Computed values

When the etch step *GaBr2 + Br2(g) → *GaBr2-Br + Br (on 1 P), where Br is shared with Ga (Br2 splitting its Br-Br bond; once the site has reacted with 2 Br2) on bare GaP(110) (1.25 nm² cell) is calculated with r2SCAN+rVV10, the Ga–Br distance of the newly created bond at the product geometry is 2.55 Å.